Calculated properties

We ran PBE0-D3(BJ)//ωB97X-D3(BJ) on the gas-phase dissociative electron attachment e⁻ + SiMeEt → SiMe⁻ + C2H5 (remark: not checked against measurements) and found that its thermochemical threshold energy at 0 K is 1.96 eV. We ran B2GP-PLYP-D3(BJ)//ωB97X-D3(BJ) on the gas-phase DI process e⁻ + TiCl3(OSiH3) → 2e⁻ + TiCl3⁺ + SiH3O (remark: not checked against measurements) and found that its thermochemical threshold energy at 0 K is 13.74 eV. When the gas-phase electron-impact dissociative ionization TeO(OH) + e⁻ → O⁺ + Te(OH) + 2e⁻ is calculated with r2SCAN-D4//ωB97X-D3(BJ) (remark: not checked against measurements), the thermochemical threshold energy at 0 K is 17.72 eV. We ran B2GP-PLYP-D3(BJ)//ωB97X-D3(BJ) on ion-pair production in the gas phase (e + In(SiH3)3 → In(SiH3)2⁺ + SiH3⁻ + e) (remark: not checked against measurements) and found that its thermochemical threshold energy at 0 K is 7.29 eV. When the gas-phase ion-pair formation e⁻ + AlMe3(NMe3) → AlMe3⁻ + NMe3⁺ + e⁻ is calculated with B2GP-PLYP-D3(BJ)//ωB97X-D3(BJ) (remark: not checked against measurements), the thermochemical threshold energy at 0 K is 9.01 eV. When the polar dissociation of an isolated TaO2I molecule to TaOI⁺ and O⁻ by electron impact is calculated with PBE0-D3(BJ)//ωB97X-D3(BJ) (remark: not checked against measurements), the thermochemical threshold energy at 0 K is 13.15 eV. We ran r2SCAN-D4//ωB97X-D3(BJ) on the polar dissociation of an isolated GaCl(OH2) molecule to Ga(OH2)⁺ and Cl⁻ by electron impact (remark: not checked against measurements) and found that its thermochemical threshold energy at 0 K is 6.58 eV. When the gas-phase dissociative electron attachment e⁻ + C3F3 → CFCCF⁻ + F (parent molecule: trifluoropropargyl radical) is calculated with B2GP-PLYP-D3(BJ)//ωB97X-D3(BJ) (remark: not checked against measurements), the thermochemical threshold energy at 0 K is 2.94 eV.